First-principles data

Calculations on Ba3RuSb2O6 (P-3m1) with HSE06 yield a density of states within about 0.4 eV of the Fermi level of 0.212 states/eV per atom. Calculations on a niobium-for-hafnium substitution in HfSb (P2₁3) (1 in 16) with BEEF-vdW yield a density of states within about 0.4 eV of the Fermi level of 0.421 states/eV per atom. Calculations on RuVTi (I4mm) with optB88-vdW yield a density of states within about 0.4 eV of the Fermi level of 0.580 states/eV per atom. Calculations on a neutral platinum-on-aluminum antisite in Al₄PtSi (P4/mmm) (24-atom cell) with r²SCAN+rVV10 yield a density of states within about 0.4 eV of the Fermi level of 0.289 states/eV per atom. With PBEsol, we obtain for ordered YAuSi₀.₂₅Ge₀.₇₅ (Cm) (remark: doubtful: the average over energy may be far from the value at the Fermi level itself, and can even change the other way) a density of states within about 0.4 eV of the Fermi level of 0.358 states/eV per atom. With PBEsol, we obtain for a neutral vacant copper site in Cu₂Ag (I4/mmm) (27-atom cell) a density of states within about 0.4 eV of the Fermi level of 0.275 states/eV per atom. With LDA, we obtain for Fe6Ga2B (P-62m) a density of states within about 0.4 eV of the Fermi level of 0.776 states/eV per atom, a spin polarisation near the Fermi level of -30.71 % and a largest spin moment on one atom of 2.234 μB. With rVV10, we obtain for ordered SnSe₁.₅Te₀.₅ (Pm) (remark: doubtful: it relaxed to a cell whose proportions differ from the given one's by over 8%) a density of states within about 0.4 eV of the Fermi level of 0.423 states/eV per atom. Calculations on a zirconium-for-cobalt substitution in Heusler Co₂MnSi (1 in 16) with HSE06 yield a density of states within about 0.4 eV of the Fermi level of 0.277 states/eV per atom, a spin polarisation near the Fermi level of 6.29 %, a net spin moment of the cell of 43.75 μB and a largest spin moment on one atom of 3.625 μB. With HSE06, we obtain for a neutral vacant titanium site (6-fold site) in AuTi₆As₂ (P31m) (27-atom cell) a density of states within about 0.4 eV of the Fermi level of 0.580 states/eV per atom. With HSE03, we obtain for Ti3Nb2W2N7 (P3m1) a density of states within about 0.4 eV of the Fermi level of 0.295 states/eV per atom. With r2SCAN, we obtain for Pt₂Co₅Rh (I4/mmm) a density of states within about 0.4 eV of the Fermi level of 0.897 states/eV per atom, a spin polarisation near the Fermi level of -63.63 % and a largest spin moment on one atom of 2.059 μB.